Simulation summary

Q: What does MACE-MPA-0 (machine-learned potential) give for the (100) surface of Ba2ScO4 (I4/mmm) (8.3 Å film)?
A: The specific surface energy is 0.6 J m⁻².

Task: estimate the DFT-PBEsol result for an orthorhombic CuAsSe2(100) slab (Pna21, No. 33) (slab thickness = 3.8 Å).
Answer: specific surface energy 0.1 J m⁻²

Task: estimate the DFT-PBEsol result for a tetragonal CaIr2Sn2(110) slab (P4/nmm, No. 129) (slab thickness = 4.4 Å).
Answer: specific surface energy 0.9 J m⁻²

Q: What does optB88-vdW give for a hexagonal Sc2HfZn6(10-10) slab (P6/mmm, No. 191) (slab thickness = 19.3 Å) (remark: doubtful: it includes the strain energy of another functional's geometry)?
A: The specific surface energy is 1.6 J m⁻².

Q: What does DFT-PBEsol give for a tetragonal Pd2AgGa(110) slab (P4/mmm, No. 123) (slab thickness = 6.2 Å)?
A: The specific surface energy is 1.3 J m⁻².

Task: estimate the BEEF-vdW result for a rhombohedral SrAg2Zn(11-20) slab (R-3m, No. 166) (slab thickness = 9.1 Å) (remark: doubtful: it includes the strain energy of another functional's geometry).
Answer: specific surface energy 0.6 J m⁻²

Task: estimate the SevenNet-0 (machine-learned potential) result for a tetragonal Ti2VGe2(100) slab (P4/mbm, No. 127) (slab thickness = 9.8 Å).
Answer: specific surface energy 2.1 J m⁻²

Task: estimate the DFT-PBEsol result for a rhombohedral AgCu8(10-11) slab (R-3, No. 148) (slab thickness = 15.1 Å).
Answer: specific surface energy 1.9 J m⁻²

Task: estimate the r²SCAN+SOC result for a hexagonal PdAu3(10-10) slab (P63/mmc, No. 194) (slab thickness = 9.8 Å) (remark: doubtful: it includes the strain energy of another functional's geometry).
Answer: specific surface energy 1.1 J m⁻²

Task: estimate the DFT (r2SCAN) result for an orthorhombic Sr2HfTe4(010) slab (Pbam, No. 55) (slab thickness = 13.1 Å).
Answer: specific surface energy 0.5 J m⁻²

Q: What does WC give for an orthorhombic BaCaGe(100) slab (Pnma, No. 62) (slab thickness = 17.0 Å)?
A: The specific surface energy is 1.0 J m⁻².

Task: estimate the r²SCAN+SOC result for a tetragonal tetratantalum hafnium pentacarbide(110) slab (I4/m, No. 87) (slab thickness = 10.0 Å).
Answer: specific surface energy 2.7 J m⁻²